| formula | symmetry | case | method | remark | total magnetic moment per atom [μB/atom] |
|---|---|---|---|---|---|
| MoNi₇ | Fm3̄m, cubic | - | GGA-PBEsol | doubtful | 0.16 |
| Ti₇In₄ | R3̄m, rhombohedral | - | EV93 | - | 0.20 |
| Pb₄V₃O₁₀ | I4/mmm, tetragonal | - | GGA-PBEsol | - | 0.04 |
| FeCo₂PtN | P4/mmm, tetragonal | under 9 GPa | LDA | - | 1.11 |
| CrAs2 | Pnnm | spins up-up-down-down | HSE | - | 0.00 |
| FeIr₆Cu | P4/mmm, tetragonal | - | rVV10 | - | 0.38 |
| MnVSe₃ | P2₁/m, monoclinic | +1.5% biaxial strain parallel to (001) | HSE12s | - | 0.00 |
| Zr₆FeNi | I4/mmm, tetragonal | - | optPBE-vdW | - | 0.06 |